DFT results

| Formula | Symmetry | Case | Method | Remark | Electron effective mass [mₑ] | experimental value |
|---|---|---|---|---|---|---|
| ordered GaP₀.₂As₀.₈ | R3m | - | r²SCAN+D3(BJ) | - | 0.05 | - |
| hawleyite (CdS) | - | ε_biax = +1.5% in the (110) plane | PBEsol | - | 0.11 | unstrained CdS (P63mc): electron mass 0.2 m_e (300 K) |
| SnSSe | Cm | +1% biaxial strain in the (001) plane | r²SCAN+D3(BJ) | - | 0.39 | - |
| CuTe2I | P21/c | +2.25% shear strain between [001] and [010] | r²SCAN | doubtful | 0.74 | - |
| ordered BaHg₀.₅Zn₀.₅O₂ | P2 | - | PBE | - | 0.76 | - |
| AlN₂P | R3m | - | PBEsol | doubtful: the gap is so narrow that the bands may be inverted | 0.46 | - |
| ordered In₀.₂₅Ga₀.₂₅Al₀.₅N | P-42m | - | r²SCAN+D3(BJ) | - | 0.23 | - |
| Se₂SnZn | R3m | - | optB86b-vdW | - | 0.35 | - |
| HfLaNO₂ | Pmma | at the lattice parameters of LaTiNO₂ | MS2 | - | 0.47 | - |
| Ti2Si3C5 | P3m1 | +1.6% uniaxial strain along [1-100] | PBE | doubtful | 0.81 | - |
| S₃Sb₂ | Pnma | - | PBE+D3(BJ) | - | 0.52 | - |
| HfO₆Si₂ | C222 | - | PBE | - | 2.20 | - |
| Al₂N₆Sc₃Y | C2/m | - | r²SCAN | - | 0.29 | - |
| ordered GeSe₀.₅Te₀.₅ | - | 2D slab | GLLB-SC | - | 0.55 | - |
| Al₅InN₆ | Cm | (100) plane strained biaxially by +2.4%, remaining dimensions unchanged | vdW-DF-cx | - | 0.28 | - |
| InGa3Al3As7 | Cm | on the lattice of InGa3Al3P7 | PBEsol | doubtful | 0.31 | - |